First-principles data

| compound | space group | case | functional | e²Qq/h of ¹¹⁵In [MHz] | local spin population from Voronoi analysis [electrons] |
|---|---|---|---|---|---|
| InGaZnO4 | P2/m | substitutional Re impurity at the Ga site (Re(Ga)), Ga and Zn ordered in rows, charge +3, spin 1/2, about Cs symmetry, nucleus: In with 6 O at 2.14 to 2.38 Å, 3.74 Å from the atom with the most spin | DD-PBE0 on HSE06 geometries | 238 | 0.005 |
| cubic In2O3 | - | substitutional Cr impurity at the In site (Cr(In)), charge +1, spin 1, on the In site with 6 O at a mean 2.19 Å, about C2 symmetry, nucleus: In with 6 O at 2.16 to 2.30 Å, 3.35 Å from the atom with the most spin, mean of 2 alike | DD-PBE0 on HSE06 geometries | 198 | 0.004 |